Calculated properties

pristine Si(100) in the p(2×2) buckled-dimer reconstruction after an uptake of 0.8 HBr nm⁻², recoil ejection of H from the surface, H atom 0.63 Å below the topmost atom, with 1 H-Si bond to the surface, recoil along the outward surface normal, 1.18 nm² cell, 0 K / r²SCAN molecular dynamics (remark: this method missed its lab check on differences between elements' cohesive energies) / threshold recoil energy: 3.59 eV / ratio of the recoil energy threshold to the removal energy with atoms held fixed: 1.03
pristine Al(100) after an uptake of 0.8 F atoms nm⁻², recoil ejection of AlF from the surface, kick along the outward normal to the group AlF as a whole with ligands that it shared with its neighbours, which has 8 Al-Al and 1 F-Al bonds to the surface and whose Al lies 1.16 Å below the highest atom, 1.27 nm² cell at 0 K / r²SCAN molecular dynamics (remark: this method missed its lab check on differences between elements' cohesive energies; the threshold for a recoil of one of its atoms alone could be quite different) / threshold recoil energy: 3.11 eV / ratio of the recoil energy threshold to the removal energy with atoms held fixed: 1.10